Simulation summary

Al2LuYO6 [R3]
functional: PBE
calculated direct band gap: 5.274 eV

Mo2RuCu [P4mm], on the lattice of Ti2RuCu
functional: PBEsol
calculated band gap Eg: 0.00 eV